* RhSi2 [Fm-3m]: r2SCAN electrons' mean free path at 300 K 4.948 nm